Formula & System & Theory & Remark & Result \\
\hline
pristine Ge(100) in the p(2×2) buckled-dimer reconstruction after an uptake of 0.8 O atoms nm⁻² & recoil ejection of Ge from the surface, kick along the outward normal to the Ge atom, which has 2 Ge-Ge and 1 Ge-O bonds to the surface and lies 0.07 Å below the highest atom, 1.28 nm² cell at 0 K, one trajectory after a recoil of 6.258 eV, the departing fragment being the kicked atoms with any ligands that hung on them, less any that have broken away & r²SCAN molecular dynamics & - & inward force on the departing fragment at 14.26 fs 2.46 eV/Å; inward force on the departing fragment at 26.61 fs 3.32 eV/Å; inward force on the departing fragment at 43.88 fs 2.93 eV/Å; inward force on the departing fragment at 67.88 fs 1.59 eV/Å; inward force on the departing fragment at 94.88 fs 0.81 eV/Å; inward force on the departing fragment at 127.88 fs 0.67 eV/Å \\
bromine-modified reconstructed m-HfO₂(001), with O replaced by 2 Br (2.8 per 100 Å²) & recoil ejection of HfBr2 from the surface, outward-normal kick to the whole HfBr₂ group incl. shared ligands, 3 Hf-O and 2 Br-Hf bonds to the surface, Hf 2.47 Å below the highest atom, 1.06 nm² cell, 0 K, one trajectory, 11.77 eV recoil, departing fragment = kicked atoms plus ligands that stayed on them, minus any that broke away & r²SCAN molecular dynamics & may be off, as the trajectory didn't conserve energy well & inward force on the departing fragment at 284.03 fs 0.58 eV/Å; inward force on the departing fragment at 380.03 fs -1.27 eV/Å \\